DFT results

According to HSEsol, La2CdTiO6 (Fm-3m) has a calculated smallest direct gap of 4.159 eV.